DFT results

[PBEsol] P21/c ZrO2 with 12.5% of the cations replaced by Pr, charge-balanced by O vacancies at 3.12% site concentration, zero pressure, one Zr28Pr4O62 SQS (remark: not checked against measurements; the polar phase is strongly distorted): energy relative to the polar orthorhombic Pca2_1 phase = -10.1 meV per formula unit
[LDA] antipolar orthorhombic (Pbca) HfO2 with La on 12.5% of the cation sites and compensating vacancies on 3.12% of the O sites, with the dopants filling adjacent cation planes in turn, normal to the polar phase's c axis, stress-free, Hf28La4O62 cell (remark: not checked against measurements; the polar phase is strongly distorted): energy relative to the polar orthorhombic Pca2_1 phase = -11.5 meV per formula unit
[r²SCAN] tetragonal P42/nmc HfO2 co-doped with Gd on 12.5% of cation sites and F on 6.25% of anion sites, zero pressure, one Hf28Gd4O60F4 SQS (remark: the same calculation in r2SCAN+rVV10 missed its lab check; the tetragonal cell is distorted, and is tetragonal only on average): energy relative to the polar orthorhombic Pca2_1 phase = 32.4 meV per formula unit
[HSE06 on r2SCAN+rVV10 geometries] non-polar orthorhombic (Pbcn) ZrO2 with N on 3.12% of the anion sites and Cl on 3.12% of the anion sites, no applied stress or strain, modeled with a Zr32O60N2Cl2 cell (remark: not checked against measurements): energy relative to the polar orthorhombic Pca2_1 phase = 2.3 meV per formula unit
[HSE06 on r2SCAN+rVV10 geometries] germanium and tin co-doped ZrO2, antipolar orthorhombic phase (Pbca), at 3.12% and 3.12% of cation sites, respectively, zero pressure, one Zr30GeSnO64 SQS (remark: not checked against measurements): energy relative to the polar orthorhombic Pca2_1 phase = 13.6 meV per formula unit
[r²SCAN] (Sr, Ta) co-doped monoclinic Hf0.5Zr0.5O2 (P21/c) with 3.12% Sr and 6.25% Ta on the cation sites, zero pressure, one Zr15Hf14Ta2SrO64 SQS (remark: not checked against measurements): energy relative to the polar orthorhombic Pca2_1 phase = -49.5 meV per formula unit
[HSE06 on r2SCAN+rVV10 geometries] non-polar orthorhombic (Pbcn) HfO2 with C on 1.56% of the anion sites and compensating vacancies on 1.56% of the O sites, stress-free, Hf32CO62 cell (remark: not checked against measurements): energy relative to the polar orthorhombic Pca2_1 phase = 32.1 meV per formula unit
[r²SCAN] antipolar orthorhombic (Pbca) ZrO2 with Y on 6.25% of the cation sites and V on 6.25% of the cation sites, stress-free, one quasi-random Zr28Y2V2O64 cell (remark: not checked against measurements): energy relative to the polar orthorhombic Pca2_1 phase = 17.4 meV per formula unit